($\bar{1}$11) surface of β-ZrF$_{4}$, reaction Zr(HCOO)2* + 2 F* → Zr vacancy + ZrF2(HCOO)2(g) at a top Zr atom (originally bonded to 6 F), 1.80 nm² cell by rev-vdW-DF2//r2SCAN+rVV10 (remark: not checked against measurements) → desorption energy of the volatile etch product 2.22 eV
bare amorphous HfO2, reaction Hf(CF3COO)3* + CF3COOH(g) → Hf(CF3COO)4* + H* (on O) at a top Hf atom (originally bonded to 5 O), 1.19 nm² cell by RPBE//r2SCAN+rVV10 (remark: not checked against measurements; a state may be metastable; crowded by its periodic images; one patch of a glass that a learned potential made) → reaction energy of the ligand's uptake -0.76 eV
a-In–Ga–Zn–O with cation ratio In:Ga:Zn = 2:3:1, O atom (bonded to 1 In and 2 Ga; 2.58 Å from the defect) at an O vacancy (charge 0; the missing O was bonded to 2 In and 1 Ga; nearest metals In at 2.2 Å, In at 2.3 Å, Ga at 2.9 Å, In at 3.0 Å and Zn at 3.4 Å) by r2SCAN (remark: such values missed their lab check; a learned potential made the glass; it may ionize in a larger cell) → C_Q(¹⁷O) 5.64 MHz, EFG asymmetry parameter η 0.19
gaseous MnBr2, name: manganese dibromide by ωB97X-D3(BJ) → r(Mn-Br) (center to ligand) 2.324 angstrom, Br–Mn–Br angle 180 deg
a single Cu adatom on Ru(10-10) by PBEsol (remark: the same calculation in r2SCAN+rVV10 missed its lab check on barriers) → minimum activation energy for surface diffusion by hopping 0.299 eV, adatom migration barrier for hopping in the second most favorable direction 0.846 eV
Mg/Ta co-substituted wurtzite AlN with cation-site fractions of 25% Mg and 12.5% Ta, (0001) film at -2% biaxial strain, one quasi-random Al30Mg12Ta6N48 cell, single domain by PBEsol (remark: not checked against measurements) → piezoelectric tensor element e33 1.56 C/m², piezoelectric tensor element e31 -0.68 C/m², piezoelectric tensor element e15 -0.45 C/m², clamped-film piezoelectric coefficient e$_{31}$,f -1.34 C/m²
isolated neutral Ge–I atom pair, lowest electronic state found, relative to the separate atoms by scalar-relativistic CCSD(T) (remark: not checked against measurements) → V(r = 0.8 Å) 501.3 eV, V(r = 0.9 Å) 306.6 eV, V(r = 1 Å) 192.1 eV, V(r = 1.1 Å) 124.1 eV, V(r = 1.2 Å) 82.01 eV, V(r = 1.3 Å) 54.78 eV
borosilicate glass with 4 B per 15 Si and one extra Ru atom, mean over cells' lowest sites by r2SCAN (remark: not checked against measurements; the glass is a bond-switching model) → E(2+/+) - E$_{VBM}$ 1.11 eV, E(+/0) - E$_{VBM}$ 3.40 eV, E(0/−) - E$_{VBM}$ 4.31 eV
4H-silicon carbide, F on the C site (F$_{C}$), 4H polytype, hexagonal (h) C site, charge +3, no free-carrier scattering, 1e20 defects/cm³, averaged over directions by HSE06 (partly with r2SCAN force constants) + T-matrix and Boltzmann transport (remark: the same calculation in r2SCAN missed its lab check on dopants that give free carriers; the defect's scattering is probably a little low; rough, as a distortion around the defect is nearly unstable) → κ$_{L}$ (300 K, boundary MFP 20 nm) 26.3 W/mK, κ$_{L}$ (300 K, boundary MFP 100 nm) 57.8 W/mK, κ$_{L}$ (300 K, boundary MFP 1000 nm) 99.6 W/mK
the reaction CH3C(CH)CH* → CH3C(C)CH* + H* on Si-terminated Mo3Si(110) by optB88-vdW//rev-vdW-DF2 (remark: not checked against measurements) → reaction energy at infinite separation of the adsorbed species 0.36 eV
acidic Si–O hydrolysis (cluster: Si(OH)F$_{2}$-OSiH$_{3}$, model for: SiO$_{2}$, etchant: aq. H$_{3}$O⁺), 3 further explicit waters, etchant at 1 mol/L, associative path by LC-ωPBE-D3(BJ)/SMD//B3LYP-D4 (remark: this method missed its lab check; in ωB97M-V/SMD it lies below a neighboring minimum, so is no barrier from that side; probably too high, as the hydronium must stay beside the bond) → free energy of the third activated complex (H transfer) relative to the sum of the individual reactant free energies at 25 °C 68.5 kJ mol⁻¹
hydroxylated monoclinic ZrO2(-111), with 4.5 bridging OH per nm², surface O atom (bonded to 2 H and Zr; accepting an H bond from O, donating an H bond to O; 0.7 Å above the adsorbate-free surface's top heavy atom) beside reacted H2O2 (split into HO2 (on Zr) and H (on O)), coverage 0.75 per nm² by HSE06 ΔSCF on r2SCAN+rVV10 geometries (remark: its lab check passed, but had no case like this; other products may be lower) → O 1s core-electron binding energy (CEBE) from the adsorbate-free substrate's vacuum level on a scale anchored to one measured line 538.60 eV, E$_{B}$(O 1s) − E$_{B}$(substrate O 1s) 3.97 eV
amorphous indium-gallium oxide (1:1 In:Ga), Ga atom (bonded to 4 O; 3.44 Å from the defect) at interstitial H (charge -1; as a hydroxyl; nearest metals In at 2.6 Å, In at 2.7 Å, Ga at 2.8 Å, In at 2.8 Å and In at 3.0 Å) by r2SCAN (remark: not checked against measurements; a learned potential made the glass; the structure isn't a minimum in HSE06; metals trap two of the electrons, and in HSE06 such forms are almost never as stable as charge +1; includes a lasting rearrangement of the glass; without the cell's charged background, about 0.2 eV higher per unit of positive charge; with the core hole its sign may differ) → Ga 1s BE shift (initial state only) vs. mean Ga BE of the defect-free film 0.34 eV, initial-state Ga 1s core-level binding energy shift relative to the same atom in the defect-free structure 0.04 eV
gas-phase reaction BCl2(NEt2) → BCl2(NHEt) + C2H4 by PBE0-D3(BJ) (remark: not checked against measurements) → reaction enthalpy at 298 K 90.3 kJ mol⁻¹, ΔS(298 K, 1 bar) for the reaction 177 J/(mol K)
gas-phase dissociation IrCp(CO)(CNMe) → IrCp(CO) + CNMe, CNMe: methyl isocyanide by PBE0-D3(BJ)//ωB97X-D3(BJ) (remark: not checked against measurements; a ground state's spin is unsure) → ΔE$_{diss}$(0 K) 3.12 eV
interstitial O in amorphous In-Zn oxide (In:Zn = 5:1), at a site where it rests at charge 0 as a peroxide ion, with O bonded to In at 2.11 Å, In at 2.17 Å, and O bonded to In at 2.12 Å, In at 2.16 Å, Fermi level at the conduction band minimum, against ½O2 by HISS (remark: a learned potential made the glass; not checked against measurements, and a related check on crystals missed; one site in one model) → defect formation energy E^f[X^q] for q = 0 0.55 eV
(110)-oriented silicon with hydrogen surface termination outside the reaction site, band of the antisymmetric deformation of SiH3 bonded to Ge (2 modes per cell) at the reacting site before the step SiH3* → SiH* + H2(g) (at two bonded surface atoms (Ge-SiH3 and Ge-H)), 1.3 nm² cell by rev-vdW-DF2 → mean harmonic wavenumber weighted by IR intensity 906 cm^-1
surface reaction Ir(CH$_{2}$CHCH$_{2}$)(CO)(a) → Ir(CH$_{2}$CHCH$_{2}$)(a) + CO(a) over Si-terminated IrSi(011) (axes b < a < c) by RPBE//rev-vdW-DF2 (remark: the barrier may be too low, as DFT didn't follow the whole path) → barrier height from the adsorbed reactant to the transition state 0.56 eV
a single Mo adatom on Ir(111) under 1.5% of biaxial tension by r2SCAN+rVV10 (remark: this method missed its lab check on metal adatoms; the program warned about an electronic state) → adsorption energy relative to the free atom (negative = bound) -5.090 eV
the gas-phase dissociative ionization e⁻ + SbHCl2 → SbCl2⁺ + H + 2 e⁻ by r2SCAN-D4//ωB97X-D3(BJ) (remark: not checked against measurements) → thermochemical threshold at 0 K 10.85 eV
Mg on Al's site in a stack of amorphous Al$_{2}$O$_{3}$ between Mo(110) electrodes with 6.2 more O per nm², 2.5 Å from the electrode's outer plane at interface 1, at a site bonded to 5 O, 8.9×10¹³ per cm² by LAK (remark: one site in one model) → electron transfer to the electrode from the defect (QTAIM/Bader), number of electrons -0.41, Bader charge of the Mg atom 1.74 e
the third transition state in the aqueous oxidation of the Si-Sb bond of SiH2(OH)-SbH2 (a cluster model of antimony-doped silicon) by peracetic acid, 3 further explicit waters, etchant at 1 mol/L, multistep oxidation; at this point: Si-O forms and Si-Sb breaks by B3LYP-D4/C-PCM → Si–Sb distance to the leaving group 2.820 angstrom, magnitude of the imaginary wavenumber 59 cm^-1, silicon–oxygen separation along the forming bond 3.110 angstrom, angle between the forming bond and the leaving-group bond 140 deg
SiH4 adsorbed on Si-terminated tetragonal MoSi2(112) precovered with 4.0 N(CH3)2 per nm², 1.24 nm² cell by rev-vdW-DF2 → length of the Si–H bond in the adsorbed state 1.49 angstrom
amorphous In$_{2}$O$_{3}$, In atom (bonded to 6 O; 3.91 Å from the defect) at interstitial H (charge -1; as a hydroxyl; nearest metals In at 2.7 Å, In at 2.8 Å, In at 2.9 Å, In at 3.0 Å and In at 3.1 Å) by r2SCAN (remark: such values missed their lab check, which had only other elements; a learned potential made the glass; it may ionize in a larger cell; metals trap two of the electrons, and in HSE06 such forms are almost never as stable as charge +1) → ¹¹⁵In quadrupole coupling C_Q (eQV_zz/h) 128 MHz, EFG asymmetry parameter η 0.44